Calculated properties

Within r2SCAN+rVV10, the reaction O-Ta(NMe2)4* + H → O-Ta(NMe2)3* + HNMe2 (ligand's removal by a hydrogen atom; following O-H* + Ta(NMe2)5 → O-Ta(NMe2)4* + HNMe2; the grafted Ta is bonded to one O of the surface) on α-cristobalite SiO2(101) with 4.9 single silanols per nm² (1.63 nm² cell) (remark: not checked against measurements; an electron probably moves on adsorption; the surface has already gained unpaired spins) is found to have an energy barrier measured from the adsorbed state of 0.38 eV.